Calculated properties

SrHF (#216), +0.75% equibiaxial strain in (001)
functional: GGA-PBE
volume per atom: 17.1 Å3/atom

Zr3Mo3GaSn (#146), at 12 GPa
functional: RPBE
mean density of states in a window of roughly ±0.2 eV centred on E_F: 1.035 states/eV per atom

Pt3P2Se2 (#199)
functional: MACE-MPA-0 (machine-learned potential)
remark: without LO-TO splitting
highest Γ-point phonon frequency: 415 cm⁻¹

K2MoAgBr6 (#225)
functional: revPBE
largest local magnetic moment (spin contribution): 2.585 μB

Ta3NbO10 (Pmm2), +1.5% biaxial strain in the (001) plane
functional: GGA-PBE
volume per atom: 13.0 Å3/atom

ZrPtS4 (P2/m)
functional: rVV10
effective mass of electrons: 0.42 m0

rock-salt ScN (Fm-3m)
functional: BLYP
calculated E_gap: 0.15 eV
observed: band gap 0.9 eV

CdZnSSe (P3m1), +1.5% biaxial strain in the (0001) plane, other dimensions held
functional: PBEsol+D3(BJ)
reciprocal of the direction-averaged inverse hole effective mass: 0.282 m0

19H-SiC, uniaxially strained by +1.5% along [0001]
functional: GGA-PBEsol
length of lattice vector a: 3.076 Å
c-axis lattice parameter: 48.59 Å
ρ: 3.177 g/cm3
mean nearest-neighbour (NN) spacing: 1.889 Å
shortest C–neighbor distance in the first coordination shell: 1.889 Å
distance from C to its farthest first-shell neighbor: 1.916 Å
observed: unstrained SiC (19H, P3m1): a = 3.08, c = 47.85 Å; unstrained SiC (6H, P63mc): density 3.22 g/cm³ (ceramic, 298 K, hot-pressed SiC-N grade, minor sintering additives, about 0.6 wt% O)

WReS2Se2 (P3m1)
functional: r2SCAN+D3(BJ)
volume per atom: 19.1 Å3/atom

Bi3SbTe6, sheet
functional: GGA-PBE
EA: 4.32 eV

Mo2N (#166)
functional: MACE-MPA-0 (machine-learned potential)
remark: doubtful: it includes the strain energy of another functional's geometry
E_form: -0.21 eV/atom
observed: Mo2N (phase not stated): formation enthalpy -19.5 kcal/mol (298.15 K, combustion calorimetry)

AsAlNP (#160)
functional: LDA
volume per atom: 16.0 Å3/atom

CoNiSi4 (#12), +2% equibiaxial strain in (001)
functional: LDA
volume per atom: 12.7 Å3/atom

Sb2S2Te (I41md)
functional: GGA-PBEsol
remark: doubtful
volume per atom: 29.3 Å3/atom

beta-Si3N4 (P63/m), -1.5% biaxial strain in the (0001) plane
functional: GGA-PBE
ε_⊥ (normal to the (0001) plane): 0.658 %

Ba2NbSnO6 (#123)
functional: GGA-PBE
remark: doubtful
mean density of states in a window of roughly ±0.2 eV centred on E_F: 0.121 states/eV per atom

RuCuAl2 (Amm2), -2% biaxial strain in the (001) plane
functional: GGA-PBE
mean density of states in a window of roughly ±0.4 eV centred on E_F: 0.334 states/eV per atom

SrMg3 (#194)
functional: r²SCAN
length of lattice vector a: 7.250 Å
c-axis lattice parameter: 5.290 Å
ρ: 2.214 g/cm3
mean nearest-neighbour (NN) spacing: 3.280 Å
shortest Mg–neighbor distance in the first coordination shell: 3.196 Å
distance from Mg to its farthest first-shell neighbor: 4.054 Å

HfZr5N6 (C2/m), +0.5% uniaxial strain along [010]
functional: CHGNet 0.3.0 (machine-learned potential)
ΔE vs. the undeformed cell: 0.126 meV atom⁻¹
uniaxial normal stress (compression negative): 0.636 GPa

Sn3STe2 (#164), uniaxially strained by +2% along [0001]
functional: GGA-PBE
remark: without LO-TO splitting
highest Γ-point phonon frequency: 170 cm⁻¹

Ti2TaAg3 (#123)
functional: GGA-PBEsol
mean density of states in a window of roughly ±0.2 eV centred on E_F: 1.034 states/eV per atom

RhCo4 (#139)
functional: PW91
total magnetic moment per atom: 1.41 Bohr magnetons per atom

Ga2AlPAs2 (#156)
functional: r²SCAN
length of lattice vector a: 3.960 Å
c-axis lattice parameter: 9.703 Å
ρ: 4.375 g/cm3
mean nearest-neighbour (NN) spacing: 2.410 Å